CCSD(T)//ωB97X-D3(BJ) gives the gas-phase dissociative ionization e⁻ + phenol → OPh + H⁺ + 2 e⁻ a 0 K thermochemical limit for the reaction of 17.33 eV.